Computed values

[r²SCAN + T-matrix and Boltzmann transport] wurtzite gallium mononitride (space group P6_3mc, no. 186), Cu dopant on a Ga site (Cu_{Ga}), charge -1, 1 unpaired electron, no free-carrier scattering, 1e20 defects/cm³, averaged over directions (remark: this method missed its lab check on dopants that give free carriers; the defect's scattering is probably a little low; leaves out scattering by the defect's spin or reorientation): 300 K lattice thermal conductivity with phonon MFPs boundary-limited to 20 nm = 16.0 W/(m K), 300 K lattice thermal conductivity with phonon MFPs boundary-limited to 100 nm = 32.9 W/(m K), 300 K lattice thermal conductivity with phonon MFPs boundary-limited to 1000 nm = 50.7 W/(m K)
[r²SCAN + T-matrix and Boltzmann transport] ZnInGaO4 (IGZO) (space group R3m, no. 160), Fe dopant on an In site (Fe_{In}), ordered model, neutral, 5 unpaired electrons, 1e20 defects/cm³, averaged over directions (remark: this method missed its lab check; leaves out scattering by the defect's spin or reorientation; the real, disordered material conducts heat much less well): 300 K lattice thermal conductivity with phonon MFPs boundary-limited to 20 nm = 5.52 W/(m K), 300 K lattice thermal conductivity with phonon MFPs boundary-limited to 100 nm = 9.82 W/(m K), 300 K lattice thermal conductivity with phonon MFPs boundary-limited to 1000 nm = 16.6 W/(m K)
[HSE06 (partly with r²SCAN force constants) + T-matrix and Boltzmann transport] 3C-SiC (space group F-43m), Sc on C's site, charge +3, Sc relaxed off the site, like an interstitial beside a vacancy, no free-carrier scattering, 1e20 defects/cm³ (remark: the same calculation in r2SCAN missed its lab check on dopants that give free carriers; the defect's scattering is probably a little low; from a small supercell, whose images affect the defect strongly; rough, as an atom is too loosely held to be harmonic): LTC at 300 K with the defect modelled solely by changes in interatomic force constants = 158 W/(m K)
[HSE06 (partly with r²SCAN force constants) + T-matrix and Boltzmann transport] c-diindium trioxide, Cl dopant on an O site (Cl_{O}), charge +1, no free-carrier scattering (remark: the same calculation in r2SCAN missed its lab check on dopants that give free carriers; the defect's scattering is probably a little low): lattice thermal conductivity κL (300 K, 1e17 defects/cm³) = 12.8 W/(m K), phonon thermal conductivity at 300 K and a defect density of 1 × 10¹⁸ cm⁻³ = 12.7 W/(m K), kL (300 K, defect conc. 1e19 cm⁻³) = 12.6 W/(m K), phonon thermal conductivity at 300 K and a defect density of 1 × 10²⁰ cm⁻³ = 11.6 W/(m K), κ_lat(300 K) at a defect concentration of 1×10²¹ cm⁻³ = 8.09 W/(m K)
[r²SCAN + T-matrix and Boltzmann transport] monoclinic HfO2 (space group P21/c), H on O's site, threefold O site, charge -1, H relaxed off the site, no free-carrier scattering, 1e20 defects/cm³, averaged over directions (remark: this method missed its lab check on dopants that give free carriers; the defect's scattering is probably a little low; the change in the bonds probably reaches beyond the atoms calculated; the host's anharmonic force constants fit less well than usual): LTC at 300 K with the defect modelled solely by changes in interatomic force constants = 9.85 W/(m K)
[HSE06 (partly with r²SCAN force constants) + T-matrix and Boltzmann transport] wurtzite aluminium nitride, interstitial H atom (H_{i}), charge -1, no free-carrier scattering, 1e20 defects/cm³, averaged over directions (remark: the same calculation in r2SCAN missed its lab check on dopants that give free carriers; the defect's scattering is probably a little low): 300 K lattice thermal conductivity with phonon MFPs boundary-limited to 20 nm = 33.1 W/(m K), 300 K lattice thermal conductivity with phonon MFPs boundary-limited to 100 nm = 82.2 W/(m K), 300 K lattice thermal conductivity with phonon MFPs boundary-limited to 1000 nm = 167 W/(m K)
[HSE06 (partly with r²SCAN force constants) + T-matrix and Boltzmann transport] cubic gallium monoarsenide, Co dopant on a Ga site (Co_{Ga}), charge -1, 3 unpaired electrons, no free-carrier scattering, 1e20 defects/cm³ (remark: the same calculation in r2SCAN missed its lab check on dopants that give free carriers; leaves out scattering by the defect's spin or reorientation; the change in the bonds probably reaches beyond the atoms calculated): phonon thermal conductivity at 300 K with the defect's mass mismatch but unchanged force constants = 45.6 W/(m K)
[r²SCAN + T-matrix and Boltzmann transport] diamond (carbon), Ce on a lattice site (Ce_{C}), neutral, 1e20 defects/cm³ (remark: this method missed its lab check): phonon thermal conductivity at 300 K with the defect's mass mismatch but unchanged force constants = 512 W/(m K), LTC at 300 K with the defect modelled solely by changes in interatomic force constants = 516 W/(m K)
[r²SCAN + T-matrix and Boltzmann transport] α-beryllium monoxide, Ge dopant on a Be site (Ge_{Be}), charge +2, no free-carrier scattering, 1e20 defects/cm³, averaged over directions (remark: this method missed its lab check on dopants that give free carriers): phonon thermal conductivity at 300 K with the defect's mass mismatch but unchanged force constants = 190 W/(m K)
[r²SCAN + T-matrix and Boltzmann transport] BN (boron nitride) (space group F-43m, no. 216), interstitial H atom (H_{i}), charge -1, no free-carrier scattering (remark: this method missed its lab check on dopants that give free carriers; the defect's scattering is probably a little low): lattice thermal conductivity κL (300 K, 1e17 defects/cm³) = 813 W/(m K), phonon thermal conductivity at 300 K and a defect density of 1 × 10¹⁸ cm⁻³ = 799 W/(m K), kL (300 K, defect conc. 1e19 cm⁻³) = 699 W/(m K), phonon thermal conductivity at 300 K and a defect density of 1 × 10²⁰ cm⁻³ = 424 W/(m K), κ_lat(300 K) at a defect concentration of 1×10²¹ cm⁻³ = 193 W/(m K)
[PBEsol (partly with r²SCAN force constants) + T-matrix and Boltzmann transport] zincblende GeSi, Be dopant on a Si site (Be_{Si}), ordered model, charge -2, no free-carrier scattering, 1e20 defects/cm³ (remark: the same calculation in r2SCAN missed its lab check on dopants that give free carriers; the change in the bonds probably reaches beyond the atoms calculated; the real, disordered material conducts heat much less well): phonon thermal conductivity at 300 K with the defect's mass mismatch but unchanged force constants = 102 W/(m K), LTC at 300 K with the defect modelled solely by changes in interatomic force constants = 83.9 W/(m K)
[PBEsol (partly with r²SCAN force constants) + T-matrix and Boltzmann transport] zincite (zinc monoxide), As dopant on a Zn site (As_{Zn}), charge +1, no free-carrier scattering, averaged over directions (remark: the same calculation in r2SCAN missed its lab check on dopants that give free carriers; the defect's scattering is probably a little low; rough, as an atom is too loosely held to be harmonic; rough, as it relaxed to another structure than r2SCAN's; that move may be an artifact of one k-point): lattice thermal conductivity κL (300 K, 1e17 defects/cm³) = 46.1 W/(m K), phonon thermal conductivity at 300 K and a defect density of 1 × 10¹⁸ cm⁻³ = 43.9 W/(m K), kL (300 K, defect conc. 1e19 cm⁻³) = 35.2 W/(m K), phonon thermal conductivity at 300 K and a defect density of 1 × 10²⁰ cm⁻³ = 17.7 W/(m K), κ_lat(300 K) at a defect concentration of 1×10²¹ cm⁻³ = 4.47 W/(m K)
[PBEsol (partly with r²SCAN force constants) + Boltzmann transport (3- and 4-phonon and isotope scattering)] α-aluminum(III) oxide (remark: not checked against measurements): κ_lat perpendicular to c at 300 K = 36.2 W/(m K), lattice thermal conductivity along the c axis at 300 K = 37.0 W/(m K) [observed: thermal conductivity = 40 W/(m K) (sapphire, single crystal, along c, 298 K)]
[HSE06 (partly with r²SCAN force constants) + T-matrix and Boltzmann transport] germanium-I, interstitial H atom (H_{i}), charge +1, no free-carrier scattering, 1e20 defects/cm³ (remark: the same calculation in r2SCAN missed its lab check on dopants that give free carriers; rough, as an atom is too loosely held to be harmonic): LTC at 300 K with the defect modelled as massless and altering only the interatomic force constants = 57.1 W/(m K)
[r²SCAN + T-matrix and Boltzmann transport] cubic boron monoarsenide (space group F-43m, no. 216), interstitial Mg atom (Mg_{i}), charge +2, no free-carrier scattering, 1e20 defects/cm³ (remark: this method missed its lab check on dopants that give free carriers): LTC at 300 K with the defect modelled as massless and altering only the interatomic force constants = 183 W/(m K)
[PBEsol (partly with r²SCAN force constants) + T-matrix and Boltzmann transport] zincblende gallium monophosphide, Mg dopant on a Ga site (Mg_{Ga}), charge -1, no free-carrier scattering, 1e20 defects/cm³ (remark: the same calculation in r2SCAN missed its lab check on dopants that give free carriers; the defect's scattering is probably a little low): 300 K lattice thermal conductivity with phonon MFPs boundary-limited to 20 nm = 7.02 W/(m K), 300 K lattice thermal conductivity with phonon MFPs boundary-limited to 100 nm = 15.9 W/(m K), 300 K lattice thermal conductivity with phonon MFPs boundary-limited to 1000 nm = 32.3 W/(m K)
[HSE06 (partly with r²SCAN force constants) + T-matrix and Boltzmann transport] monoclinic gallium sesquioxide, Ge dopant on a Ga site (Ge_{Ga}), tetrahedral Ga site, charge +1, no free-carrier scattering, 1e20 defects/cm³, averaged over directions (remark: the same calculation in r2SCAN missed its lab check on dopants that give free carriers; the defect's scattering is probably a little low): LTC at 300 K with the defect modelled solely by changes in interatomic force constants = 15.8 W/(m K)
[r²SCAN + T-matrix and Boltzmann transport] cassiterite (tin(IV) oxide), C dopant on an O site (C_{O}), charge +4, C relaxed off the site, like an interstitial beside a vacancy, no free-carrier scattering, 1e20 defects/cm³, averaged over directions (remark: this method missed its lab check on dopants that give free carriers; the defect's scattering is probably a little low): 300 K lattice thermal conductivity with phonon MFPs boundary-limited to 20 nm = 7.40 W/(m K), 300 K lattice thermal conductivity with phonon MFPs boundary-limited to 100 nm = 10.4 W/(m K), 300 K lattice thermal conductivity with phonon MFPs boundary-limited to 1000 nm = 13.7 W/(m K)
[HSE06 (partly with r²SCAN force constants) + T-matrix and Boltzmann transport] ZB indium monophosphide, interstitial H atom (H_{i}), charge +1, no free-carrier scattering (remark: the same calculation in r2SCAN missed its lab check on dopants that give free carriers; the defect's scattering is probably a little low; rough, as an atom is too loosely held to be harmonic): lattice thermal conductivity κL (300 K, 1e17 defects/cm³) = 70.8 W/(m K), phonon thermal conductivity at 300 K and a defect density of 1 × 10¹⁸ cm⁻³ = 64.7 W/(m K), kL (300 K, defect conc. 1e19 cm⁻³) = 45.5 W/(m K), phonon thermal conductivity at 300 K and a defect density of 1 × 10²⁰ cm⁻³ = 23.6 W/(m K), κ_lat(300 K) at a defect concentration of 1×10²¹ cm⁻³ = 8.85 W/(m K)
[HSE06 (partly with r²SCAN force constants) + T-matrix and Boltzmann transport] zinc-blende InAs (space group F-43m), Zn on In's site, charge -1, no free-carrier scattering, 1e20 defects/cm³ (remark: the same calculation in r2SCAN missed its lab check on dopants that give free carriers; the change in the bonds probably reaches beyond the atoms calculated): phonon thermal conductivity at 300 K with the defect's mass mismatch but unchanged force constants = 24.5 W/(m K)
[r²SCAN + T-matrix and Boltzmann transport] beta-trisilicon tetranitride (space group P6_3/m, no. 176), Hf dopant on a Si site (Hf_{Si}), neutral, averaged over directions (remark: this method missed its lab check; this method makes the pure crystal's conductivity far too high): lattice thermal conductivity κL (300 K, 1e17 defects/cm³) = 203 W/(m K), phonon thermal conductivity at 300 K and a defect density of 1 × 10¹⁸ cm⁻³ = 189 W/(m K), kL (300 K, defect conc. 1e19 cm⁻³) = 135 W/(m K), phonon thermal conductivity at 300 K and a defect density of 1 × 10²⁰ cm⁻³ = 56.2 W/(m K)
[r²SCAN + T-matrix and Boltzmann transport] rocksalt magnesium monoxide, Fe dopant on a Mg site (Fe_{Mg}), charge +1, 5 unpaired electrons, no free-carrier scattering (remark: this method missed its lab check on dopants that give free carriers; the defect's scattering is probably a little low; leaves out scattering by the defect's spin or reorientation): lattice thermal conductivity κL (300 K, 1e17 defects/cm³) = 53.8 W/(m K), phonon thermal conductivity at 300 K and a defect density of 1 × 10¹⁸ cm⁻³ = 53.7 W/(m K), kL (300 K, defect conc. 1e19 cm⁻³) = 52.6 W/(m K), phonon thermal conductivity at 300 K and a defect density of 1 × 10²⁰ cm⁻³ = 45.6 W/(m K), κ_lat(300 K) at a defect concentration of 1×10²¹ cm⁻³ = 27.6 W/(m K)